| crystal | space group | system | theory | remark | result |
|---|---|---|---|---|---|
| MnGa2Al6 | P-62c, no. 190 | - | PBEsol | - | K0 96 GPa |
| chromium dichloride | Cmc21, no. 36 | - | PBEsol+SOC | not the ground state | magnetic moment per atom 1.33 μB/atom |
| Ru6In5P | Immm, no. 71 | same cell size and shape as Ru6Al5P | r2SCAN | - | density of states within about 0.4 eV of the Fermi energy 0.549 states/eV per atom |
| ZrTa3C3Si | R3m, no. 160 | - | MACE-MPA-0 (machine-learned potential) | - | atomic volume 13.1 Å3/atom |